Computed values

Ni_Al at the Al-terminated θ-CuAl₂(001)/O-terminated α-quartz SiO₂(0001) coincidence interface, Γ = 1/1.08 atoms/nm², 3:5 interface supercell, twisted by 15°, SiO₂ lattice strained 3.5% and -0.4% by RPBE (remark: not checked against measurements; an idealized interface, with no sites tried inside the SiO2; the partner has distorted; may depend strongly on the coverage; the solute relaxes over 1 Å off that site) → segregation energy from a substitutional site in bulk CuAl2 (negative if bound) (most stable site) -0.94 eV
Si-I, substitutional Zn next to substitutional S, charge +1, spin 1/2, about Cs symmetry, nucleus: Si with 4 Si at 2.35 to 2.36 Å, 3.81 Å from the atom with the most spin, mean of 2 alike, the lower in isotropic coupling's size of 2 such by DD-PBE0 on HSE06 geometries (remark: probably depends on the cell's size) → net spin on the atom (in its Voronoi cell) 0.014 electrons
polar orthorhombic (Pca21) ZrO₂ with Ca on 6.25% of the cation sites and Ta on 12.5% of the cation sites, no applied stress, one quasirandom Zr₂₆Ta₄Ca₂O₆₄ supercell, single-domain homogeneous reversal, Pbcm-mediated, O crossing from one side of the cation planes to the other by LDA (remark: not checked against measurements) → switching barrier 128.7 meV per formula unit, energy of the reversed state relative to the start, with the dopants left in place 3.8 meV per formula unit, spontaneous polarization (half the charge switched along c) 68.5 μC/cm²
wurtzite GaN [P6₃mc], N monovacancy next to Sn substituting for Ga, global-minimum configuration found for each charge state by DD-r2SCAN (remark: not checked against measurements) → relaxation volume (charge 0) 4.1 Å³, slope of the formation energy with tensile biaxial strain in the (001) plane (charge 0) -64 meV/%, slope of the formation energy with tensile strain under uniaxial stress along [100] (charge 0, minimum over orientations) -70 meV/%, slope of the formation energy with tensile strain under uniaxial stress along [100] (charge 0, maximum over orientations) 70 meV/%
the reactant complex of the gas-phase protolysis SiHCl2OH + H2O → SiHCl(OH)2 + HCl, singlet by r2SCAN-D4//ωB97X-D3(BJ) (remark: not checked against measurements) → enthalpy at 298 K relative to the separated reactants -31.0 kJ/mol
Si on Ga's site with added H near the interface of SiO2 on the polar faces of GaN, 3.3 Å inside GaN from interface 1, SiO₂/GaN on the (0001) Ga face by HSE06 (remark: one site in one model; its depth differs with its charge; this method missed its lab check) → isotropic Ga-69 hyperfine coupling of the atom with the most spin (charge state +1) 3998.5 MHz
ordered Hf₀.₅Zr₀.₅O₂ [P-1], Ta interstitial, atomically ordered alloy by r²SCAN → distance from the Ta atom to its nearest neighbour, O (charge 0) 2.07 Å, distance from the Ta atom to its nearest neighbour, O (charge -1) 2.08 Å
amorphous In-Ga oxide (In:Ga = 1:5), O atom (bonded to 3 Ga; 2.46 Å from the defect) at an O vacancy (charge 0; the missing O was bonded to 3 Ga; nearest metals Ga at 1.9 Å, Ga at 2.2 Å, Ga at 2.4 Å, Ga at 2.6 Å and Ga at 3.9 Å) by r²SCAN (remark: not checked against measurements; a learned potential made the glass; with the core hole its sign may differ) → initial-state O 1s binding-energy shift (relative to its element's mean in the defect-free film) 0.07 eV, initial-state O 1s binding-energy shift (relative to the same atom without the defect) 0.73 eV
a 2-atom Mg cluster on Co(0001), lowest form found, unreacted with the surface by RPBE (remark: the same calculation in r2SCAN+rVV10 missed its lab check) → binding energy per atom against isolated adatoms (positive if bound) 0.00 eV, energy to detach one atom as an isolated adatom 0.01 eV, energy per atom relative to the bulk metal -0.24 eV, binding energy per atom against free atoms (positive if bound) 1.58 eV
gas-phase DEA channel ZrCl₄(CO) + e⁻ → ZrCl₄⁻ + CO by CCSD(T)//ωB97X-D3(BJ) (remark: not checked against measurements) → thermochemical threshold energy at 0 K -1.35 eV
RhAl intermetallic [Pm-3m], vacancy-assisted Ca migration, Al-substitutional, in a pair with V_Al, rich limits at Δμi = 0 or zero vacancy formation energy, whichever is reached first, without other compounds by r²SCAN (remark: this method missed its lab check; an upper bound; diffusion in real samples may be far faster) → activation energy of diffusion with equilibrium vacancies (Rh-rich) 2.08 eV, activation energy of diffusion with equilibrium vacancies (Al-rich) 3.87 eV
an extra Co atom in amorphous SrTiO3, charge +2, Fermi level at mid-gap, mean over cells' lowest sites by HSE06 on r2SCAN geometries (remark: not checked against measurements; a learned potential made the glass) → solution energy (against a free Co atom) -4.43 eV
F-modified m-ZrO₂(001) with 7.5 nm⁻² bridge-bonded F, after 2:1 F-for-O substitution of 3.7 O nm⁻², reaction O(surface) + 2 HF(g) → 2 F(surface) + H2O(g), periodic surface cell, 1.07 nm² in area by rev-vdW-DF2//r2SCAN+rVV10 (remark: not checked against measurements) → mean reaction energy (from zero up to this coverage) -1.51 eV, mean reaction energy (from 2.8 per nm² up to this coverage) -1.44 eV
hydrogenated amorphous silicon carbide (SiC:H) with 42% H (modelled as Si40C44H60), reaction Si-C + HBr → Si-Br + H-C of one molecule with one Si-C bond, at one 1.9 Å bond picked for a low transition state, with the attacked Si bonded to 4 C, and the leaving C to 4 Si at angles of 84°, 104° and 136° to the bond, with the molecule beside it, before it reacts by r2SCAN+rVV10 (remark: the glass is a bond-switching model; the molecule is no longer intact at the start) → distance from the attacked Si to the leaving C 2.05 Å, distance from the attacked Si to the molecule's Br 3.55 Å, distance from the molecule's Br to the transferred H 2.17 Å, distance from the leaving C to the transferred H 1.17 Å
wurtzite AlN [P6₃mc], Al monovacancy next to Si substituting for Al, net spin moment: 2 μB for charge 0, 1 μB for charge -1 by DD-r2SCAN (remark: such values missed their lab check) → relaxation energy (charge 0, from the geometry of charge -1) 0.79 eV, Huang Rhys factor (charge 0, from the geometry of charge -1) 12, effective phonon energy (charge 0, along the 0/-1 configuration coordinate) 58 meV, relaxation energy (charge -1, from the geometry of charge 0) 0.84 eV, Huang Rhys factor (charge -1, from the geometry of charge 0) 12, effective phonon energy (charge -1, along the 0/-1 configuration coordinate) 62 meV
the gas-phase ion-pair formation e⁻ + Bi(NMe2)3 → Bi(NMe2)2⁻ + NMe2⁺ (rearranged) + e⁻ by B2GP-PLYP-D3(BJ)//ωB97X-D3(BJ) (remark: not checked against measurements) → thermochemical threshold energy at 0 K 6.47 eV
amorphous ternary oxide containing gallium and zinc in a mole ratio of 5 to 1, O atom (bonded to 1 Ga and 2 Zn; 3.95 Å from the defect) at an O vacancy (charge 0; the missing O was bonded to 3 Ga; nearest metals Ga at 1.5 Å, Ga at 1.6 Å, Ga at 2.8 Å, Ga at 3.1 Å and Ga at 3.7 Å) by r²SCAN (remark: such values missed their lab check; a learned potential made the glass) → quadrupole coupling C_Q of ¹⁷O 4.94 MHz, field-gradient asymmetry η 0.68
bare gold (111) facet, etch step HCl(g) → Cl (on 3 Au) + H (on 1 Au) (HCl breaking its H-Cl bond), periodic surface cell, 1.16 nm² in area by transition-state theory on r2SCAN+rVV10 (remark: not checked against measurements) → log10 of the rate of crossing the barrier in s⁻¹ (from the gas at 1 Torr, per free site, 25 °C) -1.5, log10 of the rate of crossing the barrier in s⁻¹ (from the gas at 1 Torr, per free site, 250 °C) 0.6, log10 of the rate of crossing the barrier in s⁻¹ (from the gas at 1 Torr, per free site, 600 °C) 1.8, log10 of the rate constant of crossing the barrier in s⁻¹ (from the adsorbed state, 25 °C) 3.2, log10 of the rate constant of crossing the barrier in s⁻¹ (from the adsorbed state, 250 °C) 6.8, log10 of the rate constant of crossing the barrier in s⁻¹ (from the adsorbed state, 600 °C) 8.8
ZnInGaO4 [R3m], As on In's site, ordered model, charge +2 by HSE06 (partly with r2SCAN force constants) + T-matrix (remark: not checked against measurements; the defect's scattering is probably a little low; a charged defect's resonance can depend on the cell's size; the real, disordered material conducts heat much less well) → lowest resonant phonon-scattering frequency (sharp or broad, from the scattering phase shifts) 2.6 THz
the reaction Al(N(CH3)2)3* → Al(N(CH3)2)2* + N(CH3)2* on Al/Ni-terminated NiAl(110) precovered with 8.5 CO per nm², 1.64 nm² cell by harmonic transition-state theory on r2SCAN+rVV10//rev-vdW-DF2 (remark: the same calculation in rev-vdW-DF2 missed its lab check on clean surfaces' barriers; the surface itself rearranges; may be too fast, as any rise to the separated fragments isn't counted) → log10 of the forward rate constant in s⁻¹ (200 °C) -1.1, log10 of the forward rate constant in s⁻¹ (300 °C) 0.9, log10 of the forward rate constant in s⁻¹ (400 °C) 2.2
the aqueous cleavage of the Si-N bond of SiF3-NHSiH3 (a cluster model of silicon nitride) by water, 1 further explicit water, in pure water, associative path by ωB97M-V/SMD//B3LYP-D4 (remark: this method missed its lab check) → Gibbs energy of the reactant complex relative to the separated reactants (25 °C) 17.9 kJ/mol, Gibbs energy of the first transition state relative to the separated reactants (Si-O forms, 25 °C) 20.1 kJ/mol, Gibbs energy of the first intermediate relative to the separated reactants (adduct, 25 °C) 12.0 kJ/mol, Gibbs energy of the second transition state relative to the separated reactants (2 H transfers, 25 °C) 56.9 kJ/mol, Gibbs energy of the second intermediate relative to the separated reactants (adduct, 25 °C) -19.8 kJ/mol, Gibbs energy of the product complex relative to the separated reactants (25 °C) -42.9 kJ/mol
single-atom Ag on monolayer h-BN by r2SCAN+rVV10 in VASP (remark: this method missed its lab check on barriers; the search for paths was incomplete) → hopping diffusion barrier in the easiest direction 0.006 eV
reaction Ru(C6H6)(tmm)* → Ru(CH2C(CH)CH2)(C6H6)* + H* on Ru(0001) precovered with 7.5 NH per nm², 1.59 nm² cell, tmm: trimethylenemethane by harmonic transition-state theory on r2SCAN+rVV10//rev-vdW-DF2 (remark: the same calculation in rev-vdW-DF2 missed its lab check on clean surfaces' barriers; the layer has a lower arrangement that the search missed; any barrier to entering the layer is left out; may be too fast, as any rise to the separated fragments isn't counted) → log10 of the reaction probability per collision from the gas (300 °C, if the layer doesn't block it) 0.0
hydroxylated monoclinic HfO₂(-111) surface (2.3 terminal OH/nm², 2.3 bridging OH/nm²), C atom (in C8H10O2Ru; bonded to 3 H and C; one of 2 alike) of the adsorbed product of the step Ru(dmbd)(CO)3 → Ru(dmbd)(CO)2* + CO (dmbd = 2,3-dimethylbutadiene), at a coverage of 0.76/nm² by r2SCAN on r2SCAN+rVV10 geometries (remark: the product may have lower forms) → Bader charge of C (ground state) 0.00 e, Bader charge of C (with the core hole, counting its charge) -1.13 e, adsorbate's gain of Bader electrons with the core hole (which overstates the charge transfer) 0.08, range of the initial-state C 1s shifts over the like atoms (highest less lowest) 0.13 eV
amorphous ternary oxide containing indium and zinc in a mole ratio of 1 to 1, O atom (bonded to 3 In and 1 Zn; 3.12 Å from the defect) at interstitial H (charge +1; as a hydroxyl; nearest metals Zn at 2.2 Å, In at 2.6 Å, In at 2.7 Å, In at 2.7 Å and In at 2.9 Å) by r²SCAN (remark: not checked against measurements; a learned potential made the glass; without the cell's charged background, about 0.2 eV higher per unit of positive charge; with the core hole its sign may differ) → initial-state O 1s binding-energy shift (relative to its element's mean in the defect-free film) 0.12 eV, initial-state O 1s binding-energy shift (relative to the same atom without the defect) 0.04 eV
oxidative reaction of the ClO⁻ ion with the Ge–Ge linkage of GeH₂(OH)–GeH₃ (a molecular model of germanium) in aqueous medium, stepwise oxidation mechanism, 3 additional explicit waters, etchant concentration 1 mol/L by ωB97M-V/SMD//B3LYP-D4 (remark: this method missed its lab check; only the oxidant's O transfer was searched, and its Cl transfer may be much faster; ωB97M-V's barriers for Ge and SiGe are far above those from measured etch rates) → Gibbs energy barrier at 25 °C (largest rise from the reactants or any minimum reached first) 94.8 kJ/mol, log10 of the Eyring rate per bond in s⁻¹ (25 °C, 1 mol/L of etchant) -3.8, log10 of the second-order Eyring rate constant per bond in L mol⁻¹ s⁻¹ (25 °C, dilute limit) -3.8
wurtzite ZnO [P6₃mc], Li substituting for Zn next to Ag substituting for Zn, charge -1, spin 1/2, about Cs symmetry, nucleus: O with 3 Zn at 1.93 to 1.97 Å and 1 Ag at 2.09 Å, 2.09 Å from the atom with the most spin by r2SCAN on HSE06 geometries (remark: in a test radical the isotropic part was over 25% off the all-electron value) → isotropic ¹⁷O hyperfine coupling a -20.2 MHz, axial ¹⁷O hyperfine coupling b (A∥ = a + 2b) -18.8 MHz
C [Fd-3m], substitutional O, net spin moment: 1 μB for charge +1, 0 μB for charge 0 by DD-r2SCAN (remark: the spin is unsure; may be a broken-symmetry spin state; the carrier changes its orbital on the way; such barriers missed their lab check, and real ones can be far lower) → Marcus capture barrier (electron capture at charge +1) 1.67 eV
cubic InP [F-43m], O substituting for P next to N substituting for P, Cs-symmetric defect, net charge +1 by r²SCAN (remark: the structure may be metastable in r2SCAN) → bond length N-In (the shortest at the defect, 64-site cell, one k-point) 2.169 Å, mean distance from O to 3 In neighbours (for the defect's O, 64-site cell, one k-point) 2.210 Å, net spin moment 0 μB
a-Ga₂O₃, 14 O atoms (those within 4 Å of the defect) at an O vacancy (charge 0; the missing O was bonded to 3 Ga; nearest metals Ga at 1.6 Å, Ga at 1.7 Å, Ga at 1.8 Å, Ga at 3.2 Å and Ga at 3.4 Å) by r²SCAN (remark: not checked against measurements; a learned potential made the glass) → mean initial-state O 1s binding-energy shift (relative to the same atoms without the defect) -0.01 eV
Re_i in amorphous Ta₄N, starting positions at the largest voids, after relaxation, mean over sites by r²SCAN (remark: a learned potential made the glass) → Bader charge of Re (at rest) -1.51 e, Bader volume of Re (at rest) 21.7 Å³, magnetic moment of Re (at rest) 0 μB, distance from Re to its nearest atom (at rest) 2.46 Å
β-Si₃N₄(0001) with respective NH₂ and NH surface densities of 6.0 and 6.0 nm⁻², reaction N-TaCl4* + N2H4 → N-TaCl3(NHNH2)* + HCl (co-reactant's ligand exchange; following N-H* + TaCl5 → N-TaCl4* + HCl; the grafted Ta is bonded to one N of the surface; one surface proton has also moved), simulation box cross-sectional area: 1.50 nm2 by HSE06-D3(BJ)//r2SCAN+rVV10 with a ωB97M-V cluster correction (remark: r2SCAN+rVV10 missed its lab check on barriers; a higher saddle may lie on the way; other bonds change too) → activation barrier (from the adsorbed state) 1.42 eV, transition-state energy (relative to the separated reactants) 0.43 eV, reverse barrier (from an intermediate) 0.52 eV